Calculated properties

DFT-r2SCAN predicts that Sr2SF2 (space group #164) has a bulk modulus of 62 GPa.

DFT-r2SCAN predicts that CeThSi4 (space group I-4m2) has a bulk modulus of 93 GPa.

DFT-HSE06 gives Sr2TeCl2 (space group P-3m1) a computed band gap of 3.87 eV.

DFT-r2SCAN gives the (0 1 0) facet of Sc4GeTe3 (space group #13) a surface energy of 0.65 J/m².

DFT-r2SCAN gives ordered BeTe0.5Se0.5 (space group #122) a static dielectric constant of 8.0.

DFT-HSE06 gives AgInTeS (space group I212121) a computed band gap of 1.16 eV.

DFT-HSE06 gives BaV2O6 (space group #21) a computed least direct gap of 4.40 eV and a computed band gap with spin-orbit coupling of 4.34 eV.

DFT-r2SCAN gives Ca3Nb2O8 (space group #166) a volume of 14.4 Å³ per atom.